Task: estimate the r²SCAN result for a NaLiMg2Al(PO4)3(0 0 1) slab (Iba2, No. 45) (remark: may be polar).
Answer: surface energy 1.57 J m⁻²

Q: What does r²SCAN give for the (11-20) facet of Cs6MgTl6Sn6 intermetallic (R-3, No. 148)?
A: The surface energy is 0.16 J m⁻².